We ran DFT (LDA) on Y6InBiCO (F-43m) and found that its formation energy is -1.18 eV per atom.